Computed values

Crystal & Space group & Functional & Computed band gap [eV] \\
\hline
Be1 Ge1 O4 Sr1 & P6$_{3}$ & HSE & 5.51 \\
GST124 & R3m & r2SCAN+rVV10 & 0.25 \\